{"compound": "AlPS2Se2", "space_group": "C2", "method": "TM", "ΔH_f [eV per atom]": -0.5}
{"compound": "NbSn2PtTe8", "space_group": "P2/m", "method": "rVV10", "ΔH_f [eV per atom]": -0.2}
{"compound": "monoclinic ZnAu2Al", "space_group": "Cm, no. 8", "method": "hybrid DFT (HSE06)", "remark": "doubtful: it includes the strain energy of another functional's geometry", "ΔH_f [eV per atom]": -0.3}
{"compound": "tetragonal MgHfCu4Zn2", "space_group": "P4/mmm, no. 123", "method": "r²SCAN+SOC", "ΔH_f [eV per atom]": -0.1}
{"compound": "LiPbCl3", "space_group": "Pm", "method": "DFT (PBEsol)", "ΔH_f [eV per atom]": -1.4}
{"compound": "W2RhNi", "space_group": "Pmm2", "method": "optB86b-vdW", "ΔH_f [eV per atom]": -0.1}
{"compound": "monoclinic Li2YScI8", "space_group": "C2/m, no. 12", "method": "LAK", "remark": "doubtful: it includes the strain energy of another functional's geometry", "ΔH_f [eV per atom]": -1.6}
{"compound": "monoclinic ordered Ba1.5Sr0.5ZnPSb", "space_group": "Pm, no. 6", "method": "PET-OMat-S (machine-learned potential)", "ΔH_f [eV per atom]": -0.9}